Formula, Symmetry, Case, Method, Remark, Surface energy [J/m²]
LiTlHgTe2, C2/m, "(110) surface, 8.6 Å film", N12, doubtful: it includes the strain energy of another functional's geometry, 0.17
Ag3PSe4, Pmn2_1, "(100) facet, thickness t = 11.8 Å", hybrid DFT (HSE06), -, 0.19
Zr4FeAg, P4/mcc, "(110) facet, thickness t = 9.2 Å", DFT (PBEsol), -, 1.35
TlZnCl3, C2/m, "(001) surface, 9.7 Å film", DFT (r2SCAN), -, 0.08
AuInTe2, I-42m, "(001) facet, thickness t = 13.8 Å", DFT (r2SCAN), -, 0.09
Pb5CdS6, P-3m1, "(10-10) facet, thickness t = 7.1 Å", MS-PBEl, doubtful: it includes the strain energy of another functional's geometry, 0.28
AuCu2SiS4, I-42m, "(100) facet, thickness t = 5.4 Å", r2SCAN+SOC, doubtful: it includes the strain energy of another functional's geometry, 0.53
MgLa2HfO6, R-3, "(11-20) facet, thickness t = 5.7 Å", BEEF-vdW, doubtful: it includes the strain energy of another functional's geometry, 1.08
CsLaTe2, R-3m, "(11-20) surface, 11.7 Å film", PET-OMat-S+D3(BJ) (machine-learned potential), -, 0.53
Ga3Al2P2Sb3, R3m, "(11-20) facet, thickness t = 4.1 Å", PET-OMat-S (machine-learned potential), -, 0.39
Au6Cu7, R-3m, "(10-11) surface, 12.6 Å film", r2SCAN+SOC, doubtful: it includes the strain energy of another functional's geometry, 1.22
CaPd2Zn2, I4/mmm, "(100) facet, thickness t = 4.1 Å", DFT (r2SCAN), -, 1.06
Co3AgCu2, P3m1, "(11-20) facet, thickness t = 7.7 Å", optB88-vdW, doubtful: it includes the strain energy of another functional's geometry, 1.91
AgBiF4, P4/mmm, "(101) facet, thickness t = 6.5 Å", hybrid DFT (HSE06), -, 0.22
TiW4, I4/m, "(100) facet, thickness t = 10.6 Å", DFT (LDA), doubtful: it includes the strain energy of another functional's geometry, 3.98
TlAt, Fm-3m, "(001) facet, thickness t = 14.0 Å", r2SCAN+rVV10+SOC, -, 0.19
CoSn4, I4_1/acd, "(110) facet, thickness t = 4.3 Å", DFT (PBEsol), -, 0.77
Y5PdIn4, P4/mmm, "(110) facet, thickness t = 7.4 Å", HISS, doubtful: it includes the strain energy of another functional's geometry, 0.98
RbK2NbO4, I-42m, "(100) facet, thickness t = 5.9 Å", DFT (PBEsol), -, 0.31
CuHfP2, P4/nmm, "(100) surface, 10.6 Å film", DFT (PBEsol), -, 1.54
LaNiAu2, Cmcm, "(110) facet, thickness t = 11.5 Å", rev-vdW-DF2, doubtful: it includes the strain energy of another functional's geometry, 1.36
Ag4Al3, I4/mmm, "(101) facet, thickness t = 8.5 Å", r2SCAN+D4, doubtful: it includes the strain energy of another functional's geometry, 1.24
Ag8Cu, R-3, "(0001) facet, thickness t = 13.8 Å", DFT (LDA), doubtful: it includes the strain energy of another functional's geometry, 1.15
MgPd2Ag6, C2/m, "(001) facet, thickness t = 12.0 Å", PET-MAD-S 1.6 (machine-learned potential), -, 1.18